Task: estimate the HSE06 result for tetragonal BeMg3S4 (I-42m).
Answer: calculated band gap 4.54 eV

Task: estimate the WC result for rhombohedral BCdCl2CsO3Zn (R3) (at a pressure of 0.5 GPa).
Answer: calculated band gap 3.17 eV